Computed values

At the r²SCAN level, NbAuSn2 (P1) shows a formation energy per atom of -0.04 eV per atom.
According to r²SCAN, NaBaPoBr(102) (P4/nmm) has an ionization energy of 4.44 eV.
According to r²SCAN+rVV10, Cs2FeVS4 (F222) has a density ρ of 3.34 g/cm³, an energy above the convex hull of competing phases of 360 meV per atom and a cohesive energy E_c of 3.90 eV per atom.
At the r²SCAN level, AgHf2O3(BO3) (Pc) shows a formation energy per atom of -2.82 eV per atom.
According to r²SCAN+rVV10, MgTe(110) (F-43m) has an ionization energy of 6.11 eV.
According to r²SCAN+rVV10, cubic antiperovskite Mg3SbN has a formation energy per atom of -0.78 eV per atom.
At the r²SCAN+rVV10 level, PtSiSb2 (Pbcn) shows a density ρ of 8.87 g/cm³, an energy above the convex hull of competing phases of 46 meV per atom, a cohesive energy E_c of 4.48 eV per atom and a DOS at the Fermi level of 0.11 per eV per atom.
According to HSE, HgReCl6 (R-3) has a theoretical direct band gap of 1.88 eV.